r²SCAN predicts that BiYO$_2$Se (Cmcm) (-1.2% biaxial strain in the (100) plane) has a theoretical VBM–CBM gap of 2.0 eV.

PBEsol gives manganese monosulfide (MnS) (Fm$\bar{3}$m) (remark: not the ground state) a C12 of 14.79 GPa, a C44 of 34.93 GPa, a maximum site-projected spin moment of 3.865 Bohr magnetons, a ν (Hill average) of 0.198, an isotropic aggregate V$_P$ of 5.090 km s⁻¹ and a transverse elastic wave velocity in the polycrystal of 3.123 km s⁻¹. Experiment gives it a C12 of 74 GPa (NaCl structure), a C44 of 52 GPa (NaCl structure) and an ordered moment of 5 μB (α, for Mn, low temperature, neutron diffraction).

PBEsol gives radium oxide (RaO) (P6$_3$/mmc) an absorption edge at α = 10 μm⁻¹ of 3.349 eV, an optical reflectivity at a wavelength of 589 nm of 17.33 %, an index of refraction at 589 nm of 2.426, a k (589 nm) of 0.003, an index of refraction at 193 nm of 1.861 and a k (193 nm) of 1.327.

PBEsol predicts that U$_2$KTe$_6$ (Immm) (+0.75% uniaxial strain along [001]) has a net spin moment of 0.4 μ_B/atom.